[PBE0-D3(BJ)/SMD//B3LYP-D4] SiH2(GeH3)-H + NH2O⁻ (aqueous Si-H cleavage, SiGe cluster model), 3 extra explicit H2O, [etchant] = 1 M, associative pathway (remark: this method missed its lab check): ΔG‡(25 °C, largest rise from reactants or any earlier minimum) = 69.0 kJ mol⁻¹, log10 k (Eyring, per bond, k in s⁻¹, 25 °C, 1 M etchant) = 0.7
[r2SCAN] HfN (hafnium mononitride) (Fm-3m, No. 225), bound He–vacancy pair, with the vacancy on the N site,, He coordinated by 3 Hf and 3 N, vacancy formation energy included, He referenced to He gas and removed N to elemental N (remark: not checked against measurements): solution energy without ZPE correction = 6.94 eV, zero-point-corrected energy of solution ΔE_sol = 7.05 eV
[rev-vdW-DF2//r2SCAN+rVV10] α-cristobalite SiO2(101) surface with 4.9 single silanols/nm², etch step (*O)3SiBr + HF(g) → (*O)3SiF + HBr(g) (HF replacing Br), lateral cell size: 1.63 nm² (remark: not checked against measurements): adsorption energy ΔE_ads of the unreacted species (more negative = more strongly bound) = -0.57 eV
[HSE06] wurtzite aluminum nitride, (Ge_Al–v_N) defect complex, charge -3, spin 1/2, about Cs symmetry, nucleus: Al with 3 N at 1.90 to 1.93 Å and 1 Ge at 2.34 Å, 2.34 Å from the atom with the most spin, mean of 2 alike (remark: the isotropic part lacks core polarization): ²⁷Al isotropic hyperfine coupling constant = 102 MHz, ²⁷Al anisotropic hyperfine constant b (A∥ = a + 2b) = 9.59 MHz
[optB86b-vdW on r2SCAN geometries] V2N (divanadium nitride) (P-31m, No. 162), Cd diffusion via vacancies, on the V sublattice, in a pair with one V vacancy (remark: not checked against measurements): vacancy–solute binding energy, positive for attraction = 0.64 eV
[PBEsol] 2×1-reconstructed (100) face of germanium with each row consisting of identically oriented SH–Ge–Ge–H dimers, band of the Mo-Cl stretch of Cl bonded to Mo (mixed with the skeletal bend at Mo bonded to Cl, two O and S; one mode per cell) at the reacting site after the step S-H* + MoO2Cl2 → S-MoO2Cl* + HCl, slab model with a cell area of 1.3 nm² (remark: not checked against measurements; the product may have lower forms): IR intensity per cell with the field normal to the surface = 0.1 km/mol
[HSE06-D3(BJ)//r2SCAN+rVV10] fluorinated wurtzite ZnO (10-10) surface with an F coverage of 11.9 nm⁻², ligand transfer F* + Al(CH3)2(OCH3) → OCH3* + AlF(CH3)2, which hands OCH3 to a top Zn atom (originally bonded to 4 F and 1 O), in-plane supercell area: 1.34 nm2 (remark: r2SCAN+rVV10 missed its lab check on barriers; a higher saddle may lie on the way; a lower path may exist; the surface is metastable, as it has a lower form): activation energy from the adsorbed state = 1.69 eV, energy of the TS referenced to the separated reactants = -0.64 eV
[optB88-vdW//rev-vdW-DF2] Ti(N(CH3)2)Cl adsorbed on Si/Ti-terminated C54-TiSi2(131) (axes a < b < c) (remark: the same calculation in rev-vdW-DF2 missed its lab check): formation energy with Ti(s), CH4(g), NH3(g), HCl(g) and H2(g) as reference species = -2.94 eV
[PBEsol] bcc Mo Σ11 (113)[1-10] symmetric tilt grain boundary containing P, solute coverage of one atom per 0.99 nm² (remark: only its sign in r2SCAN was checked against measurements): Rice-Wang ΔW_sep per solute, most favorable free-surface site on either side of the fracture (< 0 embrittling) = -0.68 eV
[RPBE//r2SCAN+rVV10] clean AlAs(110) surface, reaction Mg (adatom) + Al (top layer) → Mg (top layer) + Al (adatom) (an adatom's exchange into the top layer), 1.36 nm² simulation cell (remark: not checked against measurements): Δ_rE = 0.12 eV
[r2SCAN+rVV10] amorphous Si2N2O surface with 1.7 NH2/nm², 3.4 OH/nm² and 3.4 NH/nm², etch step (*NH)2(*O)Si(OH) + HF(g) + H2O(g) → (*NH)2(*O)SiF + H2O(g) + H2O(g) (HF replacing OH, with H2O as the proton's relay), reacting Si: initial d(Si-O) = 1.62, 1.66 Å, d(Si-N) = 1.70, 1.73 Å, 1.62 Å bond broken, 1.18 nm² supercell (remark: one patch of a glass that a learned potential made; one site of one small amorphous model; the saddle may be that of another motion; the surface is metastable, as it has a lower form): ΔE_ZPE, adsorbed reactant to TS = 0.12 eV, zero-point vibrational energy (ZPVE) contribution to the transition state energy relative to isolated reactants = 0.24 eV
[r2SCAN] Cu (copper) (Fm-3m, No. 225), Ni_Cu–F_Cu defect pair, cell with 108 lattice sites, actual separation 2.09 Å, nominal site separation 2.53 Å, 4 mutual host neighbours: atomic magnetic moment of nickel = 0.16 μ_B, atomic magnetic moment of fluorine = 0.01 μ_B
[LDA] wurtzite ZnO with 8.33% Na and 8.33% Sc on the cation sublattice, zero stress, single Zn40Na4Sc4O48 SQS, homogeneous polarization switching via the nonpolar h-BN-like phase (remark: not checked against measurements): polarisation switching barrier = 60.2 meV per formula unit, ΔE between final and initial polarization states, E_final − E_initial, with dopants kept on their original sites = 9.5 meV per formula unit, spontaneous polarisation along c, taken as half the switched charge = 78.8 μC/cm2
[HSE06 on r2SCAN geometries] amorphous oxide of Ga and Zn in the atomic ratio 1:5, O atom (bonded to 1 Ga and 3 Zn; 2.49 Å from the defect) (the higher in coupling of 2 such) at an O vacancy holding one H (charge +1; as H on metal; the missing O was bonded to 5 Zn; nearest metals Zn at 1.9 Å, Zn at 2.3 Å, Zn at 2.3 Å, Zn at 2.4 Å and Zn at 2.7 Å) (remark: such values missed their lab check; a learned potential made the glass): NQCC C_Q for ¹⁷O = -3.16 MHz
[HSE06] MgZn3Se4 (P-43m, No. 215), point defect Pt_Zn, alloy with an ordered atomic arrangement (remark: spin-orbit coupling matters here, and is left out; less sure for a partly filled d or f shell; the host's gap may be too narrow): (0/+) donor level above the valence band = 0.69 eV, (0/+) donor level below the conduction band = 1.95 eV, (-/0) acceptor level above the valence band = 1.62 eV, (-/0) acceptor level below the conduction band = 1.02 eV
[r2SCAN] TiAl (P4/mmm), (110) surface, L10 structure, 16.9 Å slab, relaxed in the 1×1 cell, cut between atomic planes 1.41 Å apart, with Al outermost on one side and Ti on the other, on the side cut with Al outermost, for the outermost Al atom (remark: r2SCAN probably overstates the clean faces' magnetism): outward displacement from the ideal bulk position = -0.09 angstrom, in-plane displacement from the bulk position = 0.00 angstrom, Bader charge = -0.47 e, nearest-neighbour Al-Al distance = 2.71 angstrom, local magnetic moment = 0.00 μ_B
[r2SCAN+rVV10] 3-atom Bi cluster on θ-TaN(0001) terminated by one monolayer of NH in the next N positions, unreacted with the surface (remark: this method missed its lab check; the program warned about an electronic state; the slab's magnetism may be an artefact; an idealized termination): E(heaped or upright) − E(flat-lying) = 0.24 eV
[RPBE//r2SCAN+rVV10] pristine α-Al2O3(0001), reaction AlCl3* + PEt3(g) → AlCl3(PEt3)* at a top Al atom (originally bonded to 3 O), in-plane supercell area: 1.37 nm2 (remark: not checked against measurements; a state may be metastable): reaction energy for uptake of the ligand = 2.01 eV
[DD-RSH-CAM] zircon-type hafnium orthosilicate, point defect Cu_Si (remark: less sure for a partly filled d or f shell; this method missed its lab check): (2-/-) double acceptor level above the valence band = 3.45 eV, (2-/-) double acceptor level below the conduction band = 5.45 eV, (3-/2-) triple acceptor level above the valence band = 7.70 eV, (3-/2-) triple acceptor level below the conduction band = 1.19 eV
[harmonic transition-state theory on RPBE//rev-vdW-DF2] reaction AlH3(N(CH3)3)* → AlH2(N(CH3)3)* + H* on Rh(111) precovered with 1.9 acac per nm², 1.57 nm² cell, acac: acetylacetonate (remark: may be too fast, as any rise to the separated fragments isn't counted): common logarithm of the reaction probability per surface collision from the gas phase at 300 °C, layer blocking not included = 0.0
[r2SCAN] α-gallium(III) nitride, (B_Ga–Be_i) defect complex, charge +2, Cs symmetry, local vibrational mode: the 13th highest of 13, mostly of atoms other than the defect's B and Be, in a phonon gap: mode kinetic energy fraction on N at 1.80 Å from the defect's Be = 0.03, kinetic energy distribution (KED) fraction for one gallium atom 2.45 Å from the defect's beryllium = 0.03, kinetic energy distribution (KED) fraction for one gallium atom 2.29 Å from the defect's beryllium = 0.03
[r2SCAN] OsAl (Pm-3m, No. 221), unsupported 0.78-nm-thick nanosheet with (111) faces, made, 9 atomic planes, both outermost planes Al, [10-1] transport at 300 K, from projections onto atom-centered spheres: G_layer/G_total (ballistic, layer 1 from the top, Al) = 2.6 %, G_layer/G_total (ballistic, layer 2 from the top, Os) = 25.6 %, G_layer/G_total (ballistic, layer 3 from the top, Al) = 1.1 %, G_layer/G_total (ballistic, layer 4 from the top, Os) = 20.4 %, G_layer/G_total (ballistic, layer 5 from the top, Al) = 0.5 %
[r2SCAN+rVV10] H-terminated 4H-SiC(0001) (one H per top Si) with 1.0 H per nm² replaced by Cl, reaction H(surface) + 1/2 Cl2(g) → Cl(surface) + 1/2 H2(g), in-plane supercell area: 0.98 nm2 (remark: this method missed its lab check on metals; on the hexagonally stacked one of this polytype's two terraces): coverage-averaged reaction energy, 0 → this coverage = -1.95 eV
[PBEsol] zincblende gallium(III) phosphide, vanadium diffusing interstitially, path: the lowest for long-range travel, charge 0 (remark: not checked against measurements): diffusion energy barrier = 0.96 eV, migration volume (positive if pressure raises the barrier) = 8.9 Å3, biaxial strain sensitivity of the activation energy for migration, (001) plane, tension positive = -53 meV/%, min. dE_m/dε over orientations (uniaxial stress ∥ [110], tensile ε > 0) = -41 meV/%, max. dE_m/dε over orientations (uniaxial stress ∥ [110], tensile ε > 0) = -10 meV/%